DFT results

According to HSE06+D3(BJ), trigonal ZrPtS3Te [P3m1] (+0.5% biaxial strain in the (0001) plane) has a calculated minimum direct band gap of 0.835 eV, a strain-induced change in total energy of 0.537 meV per atom and an average in-plane normal stress (+ tensile, − compressive) of 0.835 GPa. According to DFT-HSE06, tetragonal aluminum scandium indium nitride AlScIn2N4 [I4/mmm] (at 8 GPa) has a calculated minimum direct band gap of 3.223 eV. At the CAM-B3LYP level, tetragonal magnesium cadmium tin phosphide MgCdSn2P4 [I-4] shows a calculated minimum direct band gap of 4.085 eV. At the DFT-HSE06 level, triclinic ScBi2SbS6 [P1] shows a calculated minimum direct band gap of 2.507 eV. At the MGGAC level, tetragonal cesium potassium sodium selenide CsKNa2Se2 [P4mm] shows a calculated minimum direct band gap of 3.309 eV. At the DFT-r2SCAN level, rhombohedral KAsF6 [R-3] (+3% uniaxial strain along [0001]) shows a calculated minimum direct band gap of 6.529 eV. At the rVV10 level, triclinic Si2Sb2TeSe5 [P1] (at 3 GPa) shows a calculated minimum direct band gap of 0.203 eV. At the TASK level, monoclinic SiSn3O8 [C2/m] shows a calculated minimum direct band gap of 3.014 eV. At the DFT-PBEsol level, orthorhombic Cd3STe2 [Imm2] (-3% biaxial strain in the (001) plane, other dimensions held) shows a calculated minimum direct band gap of 0.571 eV. As measured, CuInTe2 (chalcopyrite, I-42d) has a band gap of 0.95 eV (298 K). According to mTASK, CuAu-ordered CuInTe2 has a calculated minimum direct band gap of 0.655 eV. According to AK13, InAl5P3Sb3 [P3m1] has a calculated minimum direct band gap of 0.697 eV. According to mTASK, InAl2NP2 [I-4m2] has a calculated minimum direct band gap of 1.198 eV. According to DFT-HSE06, Pb2ZrHfO6 [R3m] has a calculated minimum direct band gap of 4.192 eV, a hole effective mass (harmonic mean over directions) of 0.813 m_e, a VRH shear modulus G of 64.46 GPa, an isotropic Young's modulus in the Voigt–Reuss–Hill (VRH) scheme of 166.7 GPa, a C11 of 250.8 GPa and a C12 of 104.4 GPa. Experimentally, unstrained SiC (cubic, F-43m) has a smallest direct gap of 6.0 eV (300 K). According to TPSS, monoclinic SiC [C2/m] (-3.6% uniaxial strain along [100]) (remark: doubtful: the gap is so narrow that the bands may be crossed or inverted) has a calculated minimum direct band gap of 0.822 eV. According to B1WC, RbKO2 [C2/c] has a calculated minimum direct band gap of 3.696 eV. According to GW (G0W0@HSE06), Ca2AgO6I [R3] has a calculated minimum direct band gap of 4.105 eV.